Computed values

Compound	Case	Functional	Remark	log10 of the equilibrium fractional coverage of the molecular (non-dissociated) precursor state at 250 °C, ignoring its reactions
bare cobalt(0001)	Co(CO)3(NO) adsorbed, in-plane cell area 0.84 nm², pressure of the gas 10 Pa	transition-state theory on r2SCAN+rVV10	-	0.0
m-HfO2(-111) with surface hydroxyls present as bridging OH (2.3 nm⁻²) and terminal OH (2.3 nm⁻²)	tricarbonyl(trimethylenemethane)ruthenium adsorbed on a full inhibitor layer of (dimethylamino)trimethylsilane (bound by SiMe3(NMe2) + H* → SiC3H9* + C2H7N; 3.1 per nm²), less one molecule per cell,, in-plane cell area 1.31 nm², pressure of the gas 10 Pa	transition-state theory on r2SCAN+rVV10	not checked against measurements; the reference layer relaxed to a lower form; with estimated vibrations	-9.1